Formula; Space group; Functional; Result
SrP2TeO8; No. 14; r²SCAN; "bulk over shear modulus 1.52; longitudinal sound speed 5.42 km/s; transverse sound speed 3.21 km/s; mean sound speed 3.56 km/s; Debye temperature 447 K; minimum lattice thermal conductivity 1.2 W/(m K)"
V3PbCs2F12; No. 12; r²SCAN+U; volume 17 Å³ per atom
Fe6NbGe6; No. 191; r²SCAN; "permittivity at 633 nm (ε1) 9.8; permittivity at 633 nm (ε2) 29"
In3AgZr5; No. 193; r²SCAN; "states at the Fermi level per eV per atom of its element (Zr 4d) 1.42; states at the Fermi level per eV per atom of its element (Ag 4d) 0.066; states at the Fermi level per eV per atom of its element (In 5s) 0.012; states at the Fermi level per eV per atom of its element (In 5p) 0.26"